Computed values

1. interstitial H in amorphous In-Zn oxide (In:Zn = 1:2), mean over sites: r2SCAN + transition-state theory (remark: a learned potential made the glass; not checked against measurements) base-10 logarithm of the transition-state-theory rate (per second) of the lowest-barrier proton migration step to another O, q = +1, 100 °C 3.6, base-10 logarithm of the transition-state-theory rate (per second) of the lowest-barrier proton migration step to another O, q = +1, 250 °C 6.4, base-10 logarithm of the transition-state-theory rate (per second) of the lowest-barrier proton migration step to another O, q = +1, 400 °C 8.0
2. the reaction CH2C(O)CHC(CH2)O* → CH2C(O)CHC(CH)O* + H* on Co(0001): harmonic transition-state theory on optB88-vdW//rev-vdW-DF2 (remark: the same calculation in rev-vdW-DF2 missed its lab check on barriers) log10(k_f/s⁻¹) at 200 °C 5.5, log10(k_f/s⁻¹) at 300 °C 6.9, log10(k_f/s⁻¹) at 400 °C 7.8, log10 of the reverse rate coefficient in s⁻¹ per surface site at 300 °C, for unit coverages of the reacting species 8.5
3. NH2/H-terminated AlN(10-10) (one NH2 on each surface Al, one H on each surface N), band of the antisymmetric Al-N stretch of NH bonded to three Al (mixed with the skeletal bend at NH bonded to three Al; skeletal bend at Al bonded to four N; 9 modes per cell), A_cell = 0.9 nm²: GGA-PBEsol (remark: not checked against measurements; rough, from few k-points) IR band intensity per simulation cell (sum over both field directions parallel to the surface) 3200 km/mol
4. 4H-SiC, point defect Ta_Si, 4H, Si(k) site, q = +1, defect concentration 1×10²⁰ cm⁻³, free-carrier scattering neglected: HSE06 (partly with r2SCAN force constants) + T-matrix and Boltzmann transport (remark: the same calculation in r2SCAN missed its lab check on dopants that give free carriers; the defect's scattering is probably a little low; from a small supercell, whose images affect the defect strongly) κ_lat perpendicular to c at 300 K 144 W/(m K), lattice thermal conductivity along the c axis at 300 K 125 W/(m K)
5. CuF adsorbate on Cu(111): RPBE//rev-vdW-DF2 (remark: the same calculation in rev-vdW-DF2 missed its lab check on binding energies) harmonic free energy of adsorption at 10 Pa and 200 °C -0.62 eV, harmonic free energy of adsorption at 10 Pa and 300 °C -0.38 eV, harmonic free energy of adsorption at 10 Pa and 400 °C -0.15 eV
6. amorphous SiO2 with 4.1 OH per nm², reaction [CHO2]* + Mo(CO)6 → [CHO2]Mo(CO)5* + CO at a full inhibitor layer of HCOOH (bound by HCOOH + OH* → CHO2* + H2O; 4.1 per nm²), 1.45 nm² cell, gas at 10 Pa: transition-state theory on rev-vdW-DF2//r2SCAN+rVV10 (remark: not checked against measurements; one patch of a glass that a learned potential made; the slab has a lower form; with estimated vibrations) Arrhenius activation energy for desorption of the gaseous product at 250 °C 0.08 eV, lg(k_des/s⁻¹) for gaseous product desorption, T = 250 °C 12.7
7. gaseous Fe(CO)3(N2)⁻, doublet, anion of: tricarbonyl(dinitrogen)iron: ωB97X-D3(BJ) widest C–Fe–N angle 119 deg
8. gaseous WF2Cl4⁻, doublet, anion of: tetrachlorodifluorotungsten: ωB97X-D3(BJ) W Hirshfeld charge 0.53 e, Hirshfeld partial charge on each fluorine atom -0.20 e, Hirshfeld partial charge on each chlorine atom -0.28 e, Hirshfeld spin population on the W atom 0.76, spin population (Hirshfeld) of each fluorine atom 0.00, spin population (Hirshfeld) of each chlorine atom 0.06
9. t-ZrO2 (001) slab in vacuum (P42/nmc, 8 cation layers), 3.6 × 3.6 × 5.2 Å cell setting, bare surfaces, lateral lattice parameters relaxed, areas from the unrelaxed slab: r2SCAN+rVV10 (remark: not checked against measurements; the film left that phase as it relaxed, and what it became depends on the search) lower principal in-plane strain from the bulk's lattice (positive if tensile) -5.49 %, higher principal in-plane strain from the bulk's lattice (positive if tensile) 6.57 %, energy gained by relaxing the in-plane lattice 69.6 meV per cation
10. one Co atom on free-standing monolayer 1H-MoSe2 with O in place of one Se of the upper face: RPBE on r2SCAN+rVV10 geometries (remark: not checked against measurements; assumes that the spin changes freely) activation energy for passing through the sheet from above, starting from the landing site 1.45 eV, penetration barrier from below, relative to the landing site 1.74 eV
11. aqueous-phase ligand substitution step [Ge(OH)6]²⁻ + C2H4O2 ⇄ [Ge(C2H3O2)(OH)5]²⁻ + H2O, ligand, in any protonation state: acetate: r2SCAN-D4/SMD//B3LYP-D4 with 12 explicit outer waters (remark: not checked against measurements, and ωB97M-V/SMD's mean absolute error on binding constants is 1.8 log units) decimal logarithm of the equilibrium constant K at 25 °C 3.9
12. BPSG with an atomic ratio B:P:Si = 3:2:14 (modeled as Si28B6P4O75), one Ne atom, one cell's bottleneck, ring composition 7 Si, 1 B, 3 P, 11 O, center 2.42 Å from the nearest unperturbed host atom, shortest guest–host distance 2.53 Å (Ne–O): rev-vdW-DF2 on r2SCAN+rVV10 geometries (remark: not checked against measurements; the glass is a bond-switching model) E_TS − E_gas for permeation (TS: highest point of the easiest path through the glass, gas: free-gas reference state) 0.25 eV, overall diffusion barrier along the optimal minimum-energy path (MEP) through the glass, referenced to the lowest-energy site 0.33 eV
13. reaction CH3* + O* → CH2* + OH* on the Ru(0001) surface: harmonic transition-state theory on optB88-vdW//rev-vdW-DF2 (remark: the same calculation in rev-vdW-DF2 missed its lab check on barriers) base-10 logarithm of the per-site forward rate constant in s⁻¹ at 200 °C and unit coverages -2.3, base-10 logarithm of the per-site forward rate constant in s⁻¹ at 300 °C and unit coverages 0.4, base-10 logarithm of the per-site forward rate constant in s⁻¹ at 400 °C and unit coverages 2.3, log10 of the reverse rate coefficient in s⁻¹ per surface site at 300 °C, for unit coverages of the reacting species 4.8
14. fragmentation of a free AlBr molecule into Al⁺ + Br⁻ by inelastic electron scattering: B2GP-PLYP-D3(BJ)//ωB97X-D3(BJ) (remark: not checked against measurements) 0 K thermochemical threshold energy 7.13 eV
15. bare Mo(110) surface, reaction MoCl5 → MoCl4* + Cl* at a full inhibitor layer of methanethiol (bound by MeSH → CH3S* + ½ H2; 7.8 per nm²), slab cell with a surface area of 1.54 nm²: rev-vdW-DF2//r2SCAN+rVV10 (remark: not checked against measurements; an unconfirmed saddle; the adsorbed precursor is ionized, so this holds only at about one per cell) activation barrier from the adsorbed state 1.39 eV
16. amorphous mixed oxide of indium, gallium and zinc in the atomic proportions 4:2:3, Zn atom (bonded to 4 O at 1.91 to 2.08 Å), pristine, quenched model 4: LAK on r2SCAN geometries (remark: such values missed their lab check; a learned potential made the glass) ⁶⁷Zn quadrupolar coupling constant C_Q -20.1 MHz